Calculated properties

Mg/Si co-substituted wurtzite AlN with cation-site fractions of 8.33% Mg and 8.33% Si, (0001) layer biaxially strained by -2%, one Al40Mg4Si4N48 quasirandom cell, no configurational averaging by r²SCAN+rVV10 -> mean in-plane Born effective charge of N (plane normal to c) -2.52 e, mean Born dynamical charge of N along [0001] or [001] (c axis) -2.66 e
alpha-Al2O3 (R-3c), Cl on O's site next to interstitial H, charge +2, C1 symmetry, local vibrational mode: the 2nd highest of 3, a bend or wag of H across its bond to O by RPBE at r²SCAN's lattice -> mode frequency (harmonic) 1241 cm⁻¹
amorphous TiO2 with 4.1×10¹⁴ OH/cm², reaction O-[C3H9Si]* + Ti(NMe2)4 → O-Ti(NMe2)3* + [C3H9Si]NMe2 (Ti(NMe2)4 = tetrakis(dimethylamido)titanium) at a full inhibitor layer of (dimethylamino)trimethylsilane (bound by SiMe3(NMe2) + H* → SiC3H9* + C2H7N; 3.4 per nm²), less one molecule per cell,, slab cell with a surface area of 1.46 nm² by HSE06-D3(BJ)//r²SCAN+rVV10 (remark: not checked against measurements; one patch of a glass that a learned potential made) -> ΔETS (vs. separated reactants) 1.42 eV, ΔE‡ (from the adsorbed state) 2.31 eV, E(adsorbed products) − E(separated reactants) -0.71 eV, E(separated products) − E(separated reactants) -0.41 eV
SrMg2Pd (Cmcm), r2SCAN-optimized geometry with lattice parameters a < c < b by LAK + Boltzmann transport with a constant mean free path (remark: the same calculation in r2SCAN missed its lab check; a component's sign depends on the scattering that is assumed; so anisotropic that a polycrystal's value can lie far from the mean) -> initial slope dρ_H/dB of the ordinary Hall resistivity for B ∥ a at 295 K (negative if electron-like) -0.739 ×10⁻¹⁰ m³/C, ordinary RH (B ∥ b, B → 0, 295 K) -3.18 ×10⁻¹⁰ m³/C, ordinary Hall coefficient R0 in the low-field limit (T = 295 K, H ∥ c, negative for electrons) 0.232 ×10⁻¹⁰ m³/C, orientation-averaged normal Hall coefficient at 295 K (low field, negative for n-type conduction) -1.23 ×10⁻¹⁰ m³/C
gas-phase dissociation InMe(SH) → InMe + SH by PBE0-D3(BJ)//ωB97X-D3(BJ) (remark: not checked against measurements) -> 0 K bond dissociation energy 1.91 eV
pair of neutral Nb and Sn atoms in vacuum, lowest of the calculated electronic states by scalar-relativistic r²SCAN -> energy of the highest occupied orbital at an internuclear distance of 0.35 Å -4.48 eV, energy of the highest occupied orbital at an internuclear distance of 0.4 Å -4.06 eV, energy of the highest occupied orbital at an internuclear distance of 0.45 Å -3.83 eV, energy of the highest occupied orbital at an internuclear distance of 0.5 Å -3.55 eV, energy of the highest occupied orbital at an internuclear distance of 0.6 Å -4.09 eV, energy of the highest occupied orbital at an internuclear distance of 0.7 Å -3.90 eV
pair of neutral Sc and Zr atoms in vacuum, lowest potential curve found, separated-atom asymptote set to zero by scalar-relativistic MP2 (remark: not checked against measurements) -> interaction energy at a separation of 1.8 Å 0.539 eV, interaction energy at a separation of 2 Å -1.558 eV, interaction energy at a separation of 2.2 Å -0.259 eV
N on O's site in amorphous In-Ga oxide (In:Ga = 1:2), at an O site originally bonded to Ga at 1.87 Å, Ga at 1.88 Å, Ga at 2.04 Å by hybrid DFT (HSE06) (remark: a learned potential made the glass; not checked against measurements, and a related check on crystals missed; a single hole may be bound too weakly; one site in one model) -> transition level ε(+1/0) measured down from the CBM 0.82 eV, transition level ε(0/-1) measured down from the CBM 0.86 eV, transition level ε(+1/0) measured from the VBM 2.14 eV, transition level ε(0/-1) measured from the VBM 2.10 eV
pair of neutral Al and La atoms in vacuum, unrestricted formalism, lowest electronic state obtained by scalar-relativistic r²SCAN (remark: spin-contaminated, so the true ground state's may differ) -> net unpaired electron count at an internuclear distance of 0.25 Å 2
Ta2O5 with an amorphous structure, one H2O molecule, min.-energy site, 1 cell, d(center–nearest atom) = 2.3 Å in pristine glass, min. contact d(H···O) = 1.75 Å by r²SCAN on r²SCAN+rVV10 geometries (remark: not checked against measurements; a learned potential made the glass; for the intact gas, which may also react with the glass) -> dissolution energy (referenced to the free gas, negative if favorable) -0.95 eV
reaction Si(OH)(CH3)2(OSi(OH)3) + HF → SiF(OH)(CH3)2 + Si(OH)4 in aqueous solution, 1 M undissociated species in pure water, implicit solvent only by PBE0-D3(BJ)/SMD//B3LYP-D4 (remark: checked against only a few measurements; the continuum hydrates HF too weakly) -> Gibbs free energy of reaction at 25 °C -37.1 kJ/mol
K_Ta in a-Ta2N, unweighted average over sites by PBEsol on r²SCAN geometries (remark: not checked against measurements; a learned potential made the glass; some hops differ from the host atom's; only 1 site gave a value; sites were chosen for an easy hop of the host's atom) -> Eb(solute–V_Ta), neighbouring pair, positive for attraction 2.70 eV
Si(100)-(2×1) with two H per dimer, one on each dimer atom, reaction Si-H* + Mo(MeCp)(CO)2(NO) → Si-Mo(CO)2(NO)* + MeCpH (Mo(MeCp)(CO)2(NO) = dicarbonyl(methylcyclopentadienyl)(nitrosyl)molybdenum), A = 1.18 nm², P = 10 Pa by transition-state theory on rev-vdW-DF2//r²SCAN+rVV10 (remark: this method missed its lab check on sticking probabilities; with estimated vibrations) -> log10 of the net rate per site in s⁻¹ at 150 °C, for this reaction in the absence of competing ones -19.7, log10 of the net rate per site in s⁻¹ at 250 °C, for this reaction in the absence of competing ones -16.1, log10 of the net rate per site in s⁻¹ at 350 °C, for this reaction in the absence of competing ones -13.7, log10 of the net rate per site in s⁻¹ at 450 °C, for this reaction in the absence of competing ones -11.9
AlN(10-10), with one OH on each top Al and one H on each top N, adsorbed product of the step O-H* + HfCl4 → O-HfCl3* + HCl, coverage 1.08 per nm² by r²SCAN on r²SCAN+rVV10 geometries (remark: the surface is metastable, as it has a lower form; the product may have lower forms) -> change in the vacuum energy level from the adsorbate-free to the adsorbate-covered surface 1.25 eV
pair of neutral Na and Ag atoms in vacuum, lowest electronic state found, classical scattering, repulsive part of the potential, vs. center-of-mass energy by scalar-relativistic Hartree-Fock (remark: not checked against measurements) -> momentum-transport cross section for collisions at 100 eV 3.55 Å², momentum-transport cross section for collisions at 300 eV 2.07 Å², momentum-transport cross section for collisions at 1000 eV 1.02 Å², momentum-transport cross section for collisions at 3000 eV 0.482 Å²
clean (110) surface of molybdenum, (cyclopentadienyl)tris(dimethylamido)hafnium adsorbed, A = 1.12 nm², P = 10 Pa by transition-state theory on optB88-vdW//r²SCAN+rVV10 (remark: not checked against measurements) -> log10 of the fractional coverage of physisorbed or chemisorbed intact molecules in equilibrium with the gas at 250 °C, not counting reactions 0.0